First-principles data

K2CaMgAs2 in P-4m2, Sn substituting for As, 1 in 8 by PBEsol+D3 (remark: doubtful: it includes the strain energy of another functional's geometry) → ΔE_sub 2.12 eV
ordered Mg0.5Zn0.5O in No. 21, point defect In_Zn (site 2 of 2), 1-in-12 replacement by MS0 (remark: doubtful: it includes the strain energy of another functional's geometry) → ΔE_sub 1.27 eV
orthorhombic indium vanadate, point defect Ga_V, 1-in-6 replacement by DFT-PBEsol → ΔE_sub 6.92 eV
alpha-lead dioxide, point defect Pt_Pb, 1-in-8 replacement by DFT-HSE06 (remark: doubtful: it includes the strain energy of another functional's geometry) → ΔE_sub 1.17 eV
Cr in Pm-3n, Hf substituting for Cr (14-fold site), 1 in 32 by r2SCAN+SOC (remark: doubtful: it includes the strain energy of another functional's geometry) → ΔE_sub 1.45 eV
Ge2Se3 in No. 166, point defect Sb_Se (6-fold site), 1-in-21 replacement by DFT-HSE06 (remark: doubtful: it includes the strain energy of another functional's geometry) → ΔE_sub 0.50 eV
Co2Y7Te2 in No. 44, point defect P_Te (8-fold site), 1-in-6 replacement by DFT (LDA) (remark: doubtful: it includes the strain energy of another functional's geometry) → ΔE_sub 0.04 eV
double perovskite strontium aluminum niobate, point defect Ni_Al, 1-in-4 replacement by DFT-PBEsol → ΔE_sub 6.24 eV
InSc4Se6 in No. 11, point defect Pb_In, 1-in-4 replacement by PET-OMAD-S (machine-learned potential) → ΔE_sub -0.06 eV
SrPt2Si in P3212, Ca substituting for Sr, 1 in 9 by DFT-r2SCAN → ΔE_sub -0.03 eV
MgLa2CoC in P4/mmm, Fe substituting for Co, 1 in 6 by AM05 (remark: doubtful: it includes the strain energy of another functional's geometry) → ΔE_sub 0.13 eV
Nb3CaBa4O12 in No. 229, point defect Ta_Nb, 1-in-6 replacement by DFT-r2SCAN → ΔE_sub -0.48 eV
hexagonal gallium(III) sulfide, point defect Mn_Ga (site 1 of 2), 1-in-12 replacement by MACE-MPA-0 (machine-learned potential) → ΔE_sub 0.85 eV
Ga2S2Te in I41md, Cu substituting for Ga, 1 in 16 by DFT (LDA) (remark: doubtful: it includes the strain energy of another functional's geometry) → ΔE_sub 2.53 eV
Al4RhRu3 in No. 123, point defect Zn_Al (next to 4 Rh and 4 Ru), 1-in-16 replacement by rVV10 → ΔE_sub 1.49 eV
Sn3Ni10 in No. 176, point defect Sb_Sn, 1-in-6 replacement by MACE-MPA-0 (machine-learned potential) → ΔE_sub 0.07 eV
Ga2Sc5Te in No. 69, point defect Al_Ga, 1-in-8 replacement by DFT-PBEsol → ΔE_sub 0.64 eV
Sc4As3Te in No. 65, point defect Zr_Sc (next to 5 As and 1 Te), 1-in-16 replacement by DFT-HSE06 (remark: doubtful: it includes the strain energy of another functional's geometry) → ΔE_sub 0.81 eV
Hf2Ge in I4/mcm, Fe substituting for Ge, 1 in 8 by DFT-HSE06 → ΔE_sub 4.28 eV
AlRh3Ca2 in No. 166, point defect Zn_Al, 1-in-4 replacement by DFT-r2SCAN → ΔE_sub 0.89 eV
RhZrMg2 in No. 216, point defect In_Mg (next to 4 Mg and 4 Zr), 1-in-16 replacement by MACE-MPA-0 (machine-learned potential) → ΔE_sub -0.27 eV
AlRu4Ta3 in No. 123, point defect Si_Al, 1-in-4 replacement by DFT-PBEsol → ΔE_sub 0.34 eV
Hf3Ge2 in No. 127, point defect Ca_Hf (4-fold site), 1-in-18 replacement by rMS-RPBEl (remark: doubtful: it includes the strain energy of another functional's geometry) → ΔE_sub 1.92 eV
Al2NiSr in No. 166, point defect Pb_Al, 1-in-16 replacement by BEEF-vdW (remark: doubtful: it includes the strain energy of another functional's geometry) → ΔE_sub 0.51 eV